DFT results

We ran HSE06 hybrid DFT on C₅H₁₀Cl₃MoO₂ in P1̄ and found that its calculated electronic band gap is 2.80 eV. When Na2CaPbCl8 in P2/m is calculated with r²SCAN+rVV10, the V/N is 26.7 Å³ per atom. When the 155Gd Mössbauer resonance in RbGdF₄ in P4/mmm is calculated with r2SCAN meta-GGA, the Gd isomer shift relative to the SmPd₃ source is 0.63 mm/s, the quadrupolar coupling constant at the Gd nucleus is 3.26 mm/s, the principal component of the electric field gradient at the gadolinium site is 7.40 ×10²¹ V/m² and the asymmetry parameter of the electric field gradient at Gd is 0.00. We ran r2SCAN meta-GGA on AgZn2MnSe4 in I-42m (remark: metallic, and in good metals electrons carry most of the heat) and found that its K/μ is 3.80, its longitudinal speed of sound is 3.86 km/s, its transverse sound velocity is 1.70 km/s, its mean sound velocity vm is 1.92 km/s, its ΘD is 199 K and its minimum lattice thermal conductivity κ_min is 0.49 W m⁻¹ K⁻¹. When Sc₂In₃ in Fdd2 is calculated with r2SCAN meta-GGA, the Im ε_inter at ħω = 0.5 eV is 69, the Im ε_inter at ħω = 0.75 eV is 48, the Im ε_inter at ħω = 1 eV is 40, the Im ε_inter at ħω = 1.25 eV is 30, the Im ε_inter at ħω = 1.5 eV is 26 and the Im ε_inter at ħω = 2 eV is 17. When LaSc₄S₆ in Cmcm is calculated with r2SCAN meta-GGA, the reflectance at 450 nm is 15 %, the reflectance at 550 nm is 8 %, the reflectance at 633 nm is 20 % and the reflectance at 650 nm is 25 %. When CsTl₂SeF in P2₁/m is calculated with r²SCAN+rVV10 shifted to the HSE06 gap, the n(589 nm, E ⊥ ab) is 2.55, the index of refraction along a at a wavelength of 589 nm is 3.19 and the refractive index n along [010] at λ = 589 nm is 3.69. We ran r2SCAN meta-GGA on AgAu₈Ga₆ in R3̄ and found that its free-carrier plasma energy without interband screening is 6.71 eV, its minimum Drude plasma frequency over polarization directions is 6.59 eV, its lowest bulk plasmon energy is 11.77 eV, its localised surface plasmon Q factor (−ε1/ε2) for 633 nm light is 1.5, its absorptance averaged over the solar spectrum in the opaque limit is 21 % and its visible light transmission (VLT) through a 10 nm film is 25 %. When Ba₃Ca₂Mg₃ in Immm is calculated with r2SCAN meta-GGA, the logarithmic volume derivative of the magnetic moment is 2.94 and the bulk modulus is 15.9 GPa. We ran r2SCAN meta-GGA on Nb₃Mn₈Al in Cm and found that its closest Mn–Mn contact distance is 2.38 Å, its shortest Mn–Al distance is 2.82 Å, its shortest Nb–Mn distance is 2.82 Å and its closest Nb–Nb contact distance is 2.83 Å. When TiRhSn in Cm is calculated with r2SCAN meta-GGA, the V/N is 18.5 Å³ per atom. We ran r2SCAN meta-GGA on Sr3YTi2O9 in P-3m1 and found that its number of 4d electrons per yttrium atom in filled states is 1.3, its centre of gravity of the occupied Y 4d states with respect to the Fermi energy is -2.61 eV, its number of 3d electrons per titanium atom in filled states is 2.0, its centre of gravity of the occupied Ti 3d states with respect to the Fermi energy is -3.00 eV, its number of 2p electrons per oxygen atom in filled states is 5.0 and its centre of gravity of the occupied O 2p states with respect to the Fermi energy is -1.91 eV. We ran r2SCAN meta-GGA on La₂Zr₃Sn₄ in P2₁/c and found that its ωp is 1.78 eV, its square root of the mean-square Fermi velocity is 2.16 ×10⁵ m/s, its bulk resistivity × electron mean free path is 36.0 ×10⁻¹⁶ Ω m², its smallest intraband plasma frequency is 1.54 eV, its ωp,max is 1.93 eV and its ρ × λ (best axis) is 31.6 ×10⁻¹⁶ Ω m². We ran r²SCAN+rVV10 on NaAg₅Cl₁₂ in P1̄ and found that its me* at 16° from [111̄] is 12 m_0 and its me* at 12° from [111] is 21 m_0. When FeCr₂SeS₃ in Imm2 is calculated with r2SCAN meta-GGA, the shortest Fe–S distance is 2.29 Å, the shortest Cr–S distance is 2.41 Å and the shortest Fe–Se distance is 2.41 Å. We ran r2SCAN meta-GGA on ScNiRh₂B in P4/mmm and found that its V/N is 13.0 Å³ per atom.